{"formula": "HfOs3ReSc2W", "sg": "R3m, #160", "xc": "r2SCAN meta-GGA", "volume [Å³/atom]": 16.2}
{"formula": "Ag15AlS16Se8Sn7Tc", "sg": "P1, #1", "xc": "r2SCAN+rVV10", "volume [Å³/atom]": 24.6}
{"formula": "In8Ga6AlMoF32", "sg": "C2/m", "xc": "r2SCAN meta-GGA", "volume [Å³/atom]": 15.8}
{"formula": "Tl4Y7UCl28", "sg": "P1", "xc": "r2SCAN+rVV10", "volume [Å³/atom]": 27.0}